Relaxed structures from a DFT study of a recoiling W atom in WSe2; 2H polytype, bonded to 6 Se, 150-atom cell at 0 K, at r2SCAN+rVV10's lattice, 24° from pointing at a bonded neighbour, on a line that passes 1.0 Å from the Se atom 2.3 Å ahead

They can include metastable forms, forms that only their symmetry keeps from distorting, and reference structures, such as a clean host or a free molecule. Many lattices were held, and may come from another functional. Learned potentials proposed many of the starting structures, and made any amorphous part.

A supercell after a recoil (100 Se and 50 W atoms), relaxed in r2SCAN:
150
Lattice="6.6108 5.7251 -13.1797 1.6527 8.5876 13.1797 16.5269 0 0" pbc="T T T"
Se 21.429 6.568 -11.775
Se 18.136 6.619 -11.698
Se 14.843 6.613 -11.59
Se 11.477 6.63 -11.423
W 18.218 4.743 -9.991
W 21.543 4.725 -9.999
W 19.804 7.512 -10.038
W 16.535 7.605 -10.001
W 13.246 7.581 -9.893
W 8.38 4.693 -9.755
W 14.999 4.802 -9.81
W 11.52 4.782 -9.691
W 9.995 7.615 -9.677
Se 8.085 6.738 -8.536
Se 21.467 6.674 -8.416
Se 6.599 3.768 -8.27
Se 19.893 3.801 -8.34
Se 18.191 6.649 -8.337
Se 16.656 3.766 -8.249
Se 14.95 6.73 -8.221
Se 9.917 3.689 -8.095
Se 13.313 3.755 -8.149
Se 11.665 6.711 -8.079
Se 14.981 10.417 -5.284
Se 11.644 10.432 -5.226
Se 18.315 10.463 -5.193
Se 5.035 4.789 -5.129
Se 8.364 4.795 -5.124
Se 11.664 4.761 -5.105
Se 14.958 4.754 -5.106
Se 18.251 4.781 -5.105
Se 6.703 7.623 -5.105
Se 9.992 7.604 -5.117
Se 13.312 7.59 -5.135
Se 16.633 7.58 -5.148
Se 19.929 7.615 -5.12
Se 8.338 10.479 -5.132
Se 21.585 10.488 -5.114
W 16.625 9.527 -3.559
W 3.38 3.814 -3.469
W 6.705 3.811 -3.496
W 10.002 3.815 -3.458
W 11.656 6.672 -3.453
W 14.97 6.671 -3.462
W 10.018 9.534 -3.491
W 13.324 9.549 -3.55
W 19.929 9.532 -3.471
W 13.309 3.807 -3.436
W 16.609 3.81 -3.445
W 5.049 6.673 -3.448
W 8.351 6.676 -3.436
W 18.272 6.679 -3.442
W 6.702 9.535 -3.449
Se 14.989 10.537 -1.952
Se 3.424 1.868 -1.874
Se 6.681 1.864 -1.891
Se 11.689 10.536 -1.883
Se 18.246 10.508 -1.864
Se 9.967 1.872 -1.833
Se 13.301 1.89 -1.779
Se 16.645 1.879 -1.807
Se 5.052 4.744 -1.806
Se 8.337 4.748 -1.794
Se 11.649 4.765 -1.779
Se 14.963 4.77 -1.777
Se 18.248 4.763 -1.764
Se 6.699 7.631 -1.774
Se 10.014 7.65 -1.791
Se 19.931 7.641 -1.788
Se 13.317 7.676 -1.827
Se 16.606 7.676 -1.825
Se 8.377 10.501 -1.812
Se 21.57 10.491 -1.789
Se 14.117 12.903 -0.119
Se 18.317 7.053 1.243
Se 15 6.705 1.338
Se 9.957 3.761 1.469
Se 13.334 3.764 1.504
W 17.091 4.953 1.452
Se 5.026 6.623 1.468
Se 11.655 6.65 1.459
Se 8.336 6.655 1.458
Se 6.705 9.559 1.485
Se 10.025 9.563 1.533
Se 16.54 9.642 1.528
Se 19.913 9.612 1.498
Se 21.538 12.399 1.5
Se 3.097 3.672 1.645
Se 6.591 3.737 1.562
Se 13.305 9.564 1.577
Se 18.174 12.406 1.58
Se 8.437 12.505 1.587
Se 11.635 12.462 1.707
Se 14.901 12.404 1.998
Se 16.428 2.743 2.255
W 11.632 4.737 3.114
W 8.328 4.752 3.132
W 15.076 4.806 3.113
W 6.685 7.614 3.122
W 9.999 7.597 3.133
W 13.315 7.576 3.141
W 16.599 7.675 3.087
W 19.962 7.658 3.117
W 4.934 4.76 3.197
W 8.343 10.502 3.179
W 18.232 10.478 3.211
W 21.56 10.501 3.159
W 14.943 10.375 3.348
W 11.652 10.474 3.264
W 18.222 4.529 3.601
Se 13.32 3.73 4.729
Se 9.989 3.816 4.798
Se 6.678 3.86 4.821
Se 11.657 6.612 4.785
Se 5.041 6.688 4.804
Se 8.335 6.657 4.784
Se 14.989 6.655 4.786
Se 18.288 6.713 4.77
Se 6.687 9.51 4.806
Se 9.953 9.469 4.835
Se 19.938 9.522 4.824
Se 13.253 9.402 4.914
Se 16.654 9.445 4.909
Se 3.528 3.811 5.122
Se 16.491 3.897 5.141
Se 3.318 7.649 7.947
Se 6.677 7.648 7.868
Se 10.085 7.651 7.894
Se 8.399 10.553 7.935
Se 13.364 7.639 8.023
Se 11.696 10.51 8.039
Se 4.986 10.562 7.954
Se 16.603 7.633 8.054
Se 14.972 10.496 8.071
Se 18.236 10.507 8.053
W 4.973 6.639 9.53
W 8.419 6.641 9.469
W 6.698 9.634 9.521
W 11.681 6.673 9.619
W 10.001 9.528 9.619
W 1.742 6.681 9.689
W 14.97 6.671 9.723
W 3.399 9.534 9.655
W 13.319 9.53 9.714
W 16.613 9.531 9.734
Se 6.686 7.65 10.931
Se 9.989 7.594 11.222
Se 3.435 7.619 11.303
Se 13.282 7.61 11.356
Se 16.63 7.614 11.386

A supercell after a recoil (100 Se and 50 W atoms), relaxed in r2SCAN:
150
Lattice="6.6108 5.7251 -13.1797 1.6527 8.5876 13.1797 16.5269 0 0" pbc="T T T"
Se 21.315 6.431 -11.836
Se 18.153 6.638 -11.694
Se 14.903 6.666 -11.567
Se 11.658 6.637 -11.531
Se 8.011 6.871 -10.874
W 21.562 4.677 -10.008
W 18.229 4.771 -9.982
W 19.829 7.497 -10.035
W 16.594 7.638 -9.968
W 14.957 4.771 -9.874
W 10.072 7.518 -9.893
W 13.276 7.636 -9.878
W 8.216 4.785 -9.747
W 11.71 4.843 -9.725
Se 21.644 6.745 -8.575
Se 16.639 3.812 -8.268
Se 19.895 3.826 -8.32
Se 14.974 6.711 -8.25
Se 18.236 6.667 -8.307
Se 6.592 3.802 -8.184
Se 9.965 3.842 -8.106
Se 13.357 3.811 -8.147
Se 11.657 6.739 -8.111
Se 11.632 10.377 -5.279
Se 9.973 7.534 -5.162
Se 8.298 10.42 -5.215
Se 14.984 10.387 -5.232
Se 5.034 4.747 -5.126
Se 8.35 4.735 -5.119
Se 11.654 4.713 -5.102
Se 14.951 4.726 -5.094
Se 18.248 4.741 -5.081
Se 13.311 7.546 -5.138
Se 6.674 7.566 -5.138
Se 16.62 7.566 -5.115
Se 19.908 7.581 -5.115
Se 18.276 10.436 -5.142
Se 21.547 10.441 -5.147
W 9.981 9.479 -3.568
W 13.296 9.503 -3.555
W 3.401 3.755 -3.47
W 6.696 3.776 -3.476
W 8.331 6.633 -3.46
W 11.638 6.634 -3.469
W 6.679 9.488 -3.498
W 16.603 9.496 -3.489
W 19.913 9.494 -3.46
W 9.991 3.776 -3.446
W 13.301 3.773 -3.426
W 16.589 3.758 -3.439
W 5.032 6.634 -3.448
W 14.961 6.636 -3.443
W 18.264 6.654 -3.43
Se 11.62 10.478 -1.956
Se 3.397 1.805 -1.867
Se 6.665 1.836 -1.86
Se 8.357 10.464 -1.884
Se 14.926 10.484 -1.878
Se 9.968 1.846 -1.806
Se 13.302 1.849 -1.782
Se 16.635 1.805 -1.834
Se 5.047 4.711 -1.794
Se 8.332 4.728 -1.788
Se 11.637 4.742 -1.778
Se 14.956 4.74 -1.76
Se 18.273 4.701 -1.782
Se 6.691 7.606 -1.797
Se 9.989 7.627 -1.827
Se 13.284 7.637 -1.827
Se 16.596 7.62 -1.784
Se 19.921 7.604 -1.773
Se 18.247 10.463 -1.814
Se 21.576 10.452 -1.809
Se 12.369 12.837 -0.085
W 17.609 4.649 0.782
Se 16.085 3.093 1.43
Se 14.963 6.795 1.436
Se 3.305 3.707 1.508
Se 9.982 3.804 1.519
Se 13.271 3.786 1.495
Se 5.046 6.672 1.512
Se 8.358 6.679 1.549
Se 11.656 6.696 1.544
Se 18.231 6.927 1.475
Se 19.917 9.572 1.543
Se 21.526 12.356 1.523
Se 6.655 3.796 1.585
Se 6.722 9.551 1.571
Se 10.028 9.563 1.637
Se 13.262 9.609 1.637
Se 16.549 9.652 1.572
Se 8.416 12.397 1.604
Se 18.203 12.414 1.568
Se 14.911 12.46 1.699
Se 11.586 12.425 2.039
W 15.099 4.868 3.014
W 4.992 4.804 3.215
W 8.355 4.76 3.203
W 11.648 4.76 3.171
W 6.683 7.616 3.203
W 10.005 7.622 3.235
W 13.329 7.636 3.211
W 16.56 7.72 3.202
W 19.97 7.656 3.213
W 18.252 10.511 3.226
W 21.553 10.495 3.212
W 18.356 4.972 3.251
W 8.352 10.492 3.28
W 14.931 10.53 3.309
W 11.642 10.411 3.416
Se 16.723 3.842 4.633
Se 13.447 3.783 4.692
Se 14.99 6.635 4.829
Se 3.353 3.768 4.878
Se 10.031 3.822 4.862
Se 6.679 3.867 4.878
Se 11.685 6.629 4.861
Se 5.043 6.674 4.885
Se 8.341 6.653 4.866
Se 18.267 6.823 4.888
Se 6.663 9.515 4.884
Se 16.617 9.567 4.913
Se 19.921 9.556 4.879
Se 9.943 9.466 4.977
Se 13.342 9.47 4.983
Se 3.32 7.612 7.899
Se 6.717 7.604 7.893
Se 10.066 7.605 7.963
Se 13.309 7.598 8.045
Se 16.552 7.607 8.002
Se 5.004 10.512 7.952
Se 8.39 10.505 7.975
Se 18.222 10.48 8.029
Se 11.67 10.468 8.057
Se 14.942 10.47 8.071
W 4.98 6.596 9.483
W 8.417 6.59 9.545
W 1.704 6.63 9.598
W 3.387 9.491 9.618
W 6.688 9.576 9.555
W 11.653 6.637 9.687
W 14.948 6.627 9.698
W 9.99 9.49 9.669
W 13.301 9.494 9.728
W 16.595 9.489 9.704
Se 6.708 7.587 10.98
Se 3.385 7.546 11.212
Se 9.964 7.572 11.312
Se 16.63 7.559 11.336
Se 13.297 7.574 11.375
